DFT-r2SCAN predicts that SrPd3Zn9 (C2/m, monoclinic) has a colour CIELAB (L*) of 87, a colour CIELAB (a*) of 0.00, a colour CIELAB (b*) of 8 and a colour CIELAB (C*) of 8.
r2SCAN+U+rVV10 predicts that K3Cu2MnBr9 (P-3m1, trigonal) has a volume of 27.1 Å³/atom.
r2SCAN shifted to the HSE06 gap predicts that wolframite-type ScNbO4 has a refractive index at long wavelengths of 2.16, an electronic permittivity of 4.68, a refractive index at 589 nm of 2.22, a birefringence at long wavelengths of 0.109, a birefringence at 589 nm of 0.120 and a Abbe number of 30.
r2SCAN+rVV10 shifted to the HSE06 gap predicts that GeNb2Se4 (P21/c) has a refractive index at long wavelengths of 4.31, an electronic permittivity of 18.5, a refractive index at 589 nm of 4.11, a birefringence at long wavelengths of 1.554, a birefringence at 589 nm of 1.401 and an onset of direct absorption at 1 per μm of 0.34 eV.
DFT-r2SCAN predicts that Sr3Pd2O5 (Immm) has a volume of 14.7 Å³/atom.
DFT-r2SCAN gives ZnGe(SO4)3 (R3c, rhombohedral) a mean electron effective mass of 0.47 m_e.
r2SCAN+U predicts that ZnFeGeO4 (P4122) has a mean Bader basin volume (Zn) of 10.8 Å³, a mean Bader basin volume (Fe) of 9.2 Å³, a mean Bader basin volume (Ge) of 6.2 Å³ and a mean Bader basin volume (O) of 11.9 Å³.
DFT-r2SCAN predicts that Sr3RhO6 (R-3, rhombohedral) has a mean Bader charge (Sr) of 1.61 e, a mean Bader charge (Rh) of 2.01 e and a mean Bader charge (O) of -1.14 e.
DFT-r2SCAN gives Na10YbSn12 (I-43m, cubic) an energy above hull of 0.0 meV/atom, a cohesive energy of 2.59 eV/atom, a density of 4.33 g/cm³ and a formation energy with spin-orbit coupling of -0.329 eV/atom.
DFT-r2SCAN gives Hf2AuIn (P4/mmm) a bulk modulus of 125 GPa.
r2SCAN+rVV10 predicts that CsAmSe2 (R-3m, rhombohedral) has a volume of 33.6 Å³/atom.
DFT-r2SCAN predicts that TiNb2AlB8 (P6/mmm, hexagonal) has a calculated band gap of 0.00 eV.
r2SCAN+rVV10 gives LiAgCu2Br4 (I-42m, tetragonal) an electrons per atom (filled shells, Ag 4d) of 9.9, a band centre from the valence band top (filled shells, Ag 4d) of -3.34 eV, an electrons per atom (filled shells, Cu 3d) of 9.9, a band centre from the valence band top (filled shells, Cu 3d) of -0.88 eV, an electrons per atom (filled shells, Br 4p) of 5.6 and a band centre from the valence band top (filled shells, Br 4p) of -4.16 eV.
DFT-r2SCAN predicts that BaLaB12 (P4/mmm) has a shear modulus of 143 GPa, a Young's modulus of 333 GPa, a Poisson ratio of 0.17, a density of 4.53 g/cm³, a hydrostatic bulk modulus of 166 GPa and a universal anisotropy index of 0.56.
r2SCAN shifted to the HSE06 gap predicts that KRuTeO6 (P312, trigonal) has a refractive index at long wavelengths of 2.05, an electronic permittivity of 4.19, a refractive index at 589 nm of 2.19, a birefringence at long wavelengths of 0.285, a birefringence at 589 nm of 0.429 and an onset of direct absorption at 1 per μm of 2.43 eV.
DFT-r2SCAN gives PdZn2In (P63/mmc) (remark: metallic, and in good metals electrons carry most of the heat) a bulk over shear modulus of 4.46, a longitudinal sound speed of 3.95 km/s, a transverse sound speed of 1.64 km/s, a mean sound speed of 1.86 km/s, a Debye temperature of 214 K and a minimum lattice thermal conductivity of 0.60 W/(m K).
DFT-HSE06 gives CrZrO4 (P1, triclinic) a calculated band gap of 2.40 eV.
r2SCAN+rVV10 predicts that C15H13Cl2NO2 (P-1) has a distance to the next valence band of 0.06 eV.
DFT-r2SCAN gives Tc3NiP4 (Pm, monoclinic) a mean Bader charge (Tc) of 0.44 e, a mean Bader charge (Ni) of 0.27 e and a mean Bader charge (P) of -0.40 e.
DFT-r2SCAN gives K2Ir(IO3)6 (R-3, rhombohedral) a net magnetic moment of 0.00 μB/atom.
DFT-r2SCAN predicts that La3Ag2In (P4/mmm, tetragonal) has an absorption of a small sphere in water (400 to 700 nm) of 23 μm²/μm³ and an absorption of a small sphere in water (700 to 1350 nm) of 5.7 μm²/μm³.
r2SCAN+rVV10 gives CsHgSbTe3 (Cmc2_1, orthorhombic) an electron density of states mass of 0.73 m_e, an effective density of conduction states at 300 K of 1.6e+19 per cm³, a distance to the next conduction band of 0.73 eV, a hole mass of 0.39 m_e, a hole density of states mass of 0.57 m_e and an effective density of valence states at 300 K of 1.1e+19 per cm³.
DFT-r2SCAN gives SrAgSeF (P4/nmm, tetragonal) a distance to the next valence band of 0.00 eV.
r2SCAN+rVV10 predicts that BaLaCuTe2S (Cmcm, orthorhombic) has a mean Bader basin volume (Ba) of 27.6 Å³, a mean Bader basin volume (La) of 21.7 Å³, a mean Bader basin volume (Cu) of 16.2 Å³, a mean Bader basin volume (Te) of 41.5 Å³ and a mean Bader basin volume (S) of 28.5 Å³.
DFT-r2SCAN gives Rb2AsF6 (Fm-3m, cubic) a nearest neighbours (As–F) of 1.89 Å and a nearest neighbours (Rb–F) of 3.05 Å.
DFT-HSE06 predicts that Rb2Cu3FeF12 (C2/m, monoclinic) has a calculated band gap of 0.00 eV.
r2SCAN+U shifted to the HSE06 gap predicts that PbMn(PO4)2 (C2/m) has a refractive index at 589 nm (at 33° from a) of 2.06, a refractive index at 589 nm (along b) of 2.11 and a refractive index at 589 nm (at 29° from c) of 2.20.
r2SCAN with spin–orbit coupling predicts that β-Ag8SnSe6 has a r2SCAN gap with the coupling of 0.35 eV. Measurements on it find an optical gap of 0.83 eV (β', 295 K, absorption edge).
DFT-r2SCAN predicts that RaSnTeO6 (P312) has an energy above hull of 0.0 meV/atom, a cohesive energy of 4.60 eV/atom, a density of 6.34 g/cm³ and a formation energy with spin-orbit coupling of -1.913 eV/atom.
DFT-r2SCAN gives Mn2Co2NiRhGa2 (P-4m2, tetragonal) a net magnetic moment of 1.18 μB/atom.
r2SCAN+rVV10 gives SrLaBi (I4/mmm, tetragonal) (remark: metallic, and in good metals electrons carry most of the heat) a bulk over shear modulus of 1.46, a longitudinal sound speed of 3.20 km/s, a transverse sound speed of 1.91 km/s, a mean sound speed of 2.12 km/s, a Debye temperature of 191 K and a minimum lattice thermal conductivity of 0.36 W/(m K).
DFT-r2SCAN predicts that K2Pb2Ti2O7 (P-3, trigonal) has a nearest neighbours (Ti–O) of 1.81 Å, a nearest neighbours (Pb–O) of 2.20 Å and a nearest neighbours (K–O) of 2.83 Å.